First-principles data

- the aqueous equilibrium [Co(H2O)6]²⁺ + C9H6NO⁻ ⇌ [Co(C9H6NO)(H2O)4]⁺ + 2 H2O, ligand, in any protonation state: 8-hydroxyquinolinate: ωB97M-V/SMD//B3LYP-D4 with 12 explicit outer waters (remark: this method missed its lab check; the method's mean absolute error on like measurements is 2.5 log units) log stability constant (log₁₀ K) at 25 °C 12.3, standard Gibbs free energy of reaction at 25 °C -70.5 kJ/mol
- [V(H2O)6]³⁺(aq) + C2O4²⁻(aq) ⇌ [V(C2O4)(H2O)4]⁺(aq) + 2 H2O, ligand, in any protonation state: oxalate: ωB97M-V/SMD//B3LYP-D4 with 12 explicit outer waters (remark: this method missed its lab check; the method's mean absolute error on like measurements is 2.5 log units) log stability constant (log₁₀ K) at 25 °C 8.1, standard Gibbs free energy of reaction at 25 °C -46.0 kJ/mol
- aqueous equilibrium [La(H2O)9]³⁺ + Br⁻ ⇌ [LaBr(H2O)7]²⁺ + 2 H2O: r²SCAN-D4/SMD//B3LYP-D4 with 12 explicit outer waters (remark: the same calculation in ωB97M-V/SMD missed its lab check; the method's mean absolute error on like measurements is 2.9 log units; a species often fell apart among outer waters) log stability constant (log₁₀ K) at 25 °C -4.0
- the aqueous equilibrium [Co(NO3)2(H2O)3] + NO3⁻ ⇌ [Co(NO3)3(H2O)3]⁻, ligand, in any protonation state: nitrate: PBE0-D3(BJ)/SMD//B3LYP-D4 with 12 explicit outer waters (remark: the same calculation in ωB97M-V/SMD missed its lab check; the method's mean absolute error on like measurements is 3.3 log units) log stability constant (log₁₀ K) at 25 °C -0.5
- reaction [Fe(C2O4)(H2O)4] + C2O4²⁻ ⇌ [Fe(C2O4)2(H2O)2]²⁻ + 2 H2O in aqueous solution, ligand, in any protonation state: oxalate: PBE0-D3(BJ)/SMD//B3LYP-D4 with 12 explicit outer waters (remark: the same calculation in ωB97M-V/SMD missed its lab check; the method's mean absolute error on like measurements is 3.3 log units) log stability constant (log₁₀ K) at 25 °C 4.0
- the aqueous equilibrium [Rh(H2O)6]³⁺ + C2H7NO ⇌ [Rh(C2H7NO)(H2O)4]³⁺ + 2 H2O, ligand, in any protonation state: ethanolamine: r²SCAN-D4/SMD//B3LYP-D4 with 12 explicit outer waters (remark: the same calculation in ωB97M-V/SMD missed its lab check; the method's mean absolute error on like measurements is 2.9 log units) log stability constant (log₁₀ K) at 25 °C 13.9
- aqueous equilibrium [Sc(H2O)7]³⁺ + Cl⁻ ⇌ [ScCl(H2O)5]²⁺ + 2 H2O: r²SCAN-D4/SMD//B3LYP-D4 with no outer waters (remark: the same calculation in ωB97M-V/SMD missed its lab check; the method's mean absolute error on like measurements is 10.1 log units) log stability constant (log₁₀ K) at 25 °C 10.2
- reaction [Sn(H2O)5]²⁺ + NH3 ⇌ [Sn(NH3)(H2O)4]²⁺ + H2O in aqueous solution: LC-ωPBE-D3(BJ)/SMD//B3LYP-D4 with no outer waters (remark: the same calculation in ωB97M-V/SMD missed its lab check; the method's mean absolute error on like measurements is 10.4 log units) log stability constant (log₁₀ K) at 25 °C 7.0
- [Ce(C2H4NO2)2(H2O)5]⁺(aq) + C2H4NO2⁻(aq) ⇌ [Ce(C2H4NO2)3(H2O)3](aq) + 2 H2O, ligand, in any protonation state: glycinate: ωB97M-V/SMD//B3LYP-D4 with 12 explicit outer waters (remark: this method missed its lab check; the method's mean absolute error on like measurements is 2.5 log units) log stability constant (log₁₀ K) at 25 °C 0.3, standard Gibbs free energy of reaction at 25 °C -1.5 kJ/mol
- ligand exchange [Ba(H2O)9]²⁺ + HPO4²⁻ ⇄ [Ba(HPO4)(H2O)7]⁰ + 2 H2O in aqueous medium, ligand, in any protonation state: phosphate: ωB97M-V/SMD//B3LYP-D4 with 12 explicit outer waters (remark: this method missed its lab check; the method's mean absolute error on like measurements is 2.5 log units) log stability constant (log₁₀ K) at 25 °C -2.8, standard Gibbs free energy of reaction at 25 °C 16.3 kJ/mol
- substitution of C2H3O2⁻ for H2O in aqueous [Ti(H2O)6]³⁺ to form [Ti(C2H3O2)(H2O)5]²⁺, ligand, in any protonation state: acetate: ωB97M-V/SMD//B3LYP-D4 with no outer waters (remark: this method missed its lab check; the method's mean absolute error on like measurements is 9.3 log units) log stability constant (log₁₀ K) at 25 °C 14.6, standard Gibbs free energy of reaction at 25 °C -83.4 kJ/mol
- aqueous equilibrium [Pt(SO4)(H2O)3] + SO4²⁻ ⇌ [Pt(SO4)2(H2O)2]²⁻ + H2O, ligand, in any protonation state: sulfate: ωB97M-V/C-PCM//B3LYP-D4 with no outer waters (remark: the same calculation in ωB97M-V/SMD missed its lab check) log stability constant (log₁₀ K) at 25 °C 16.4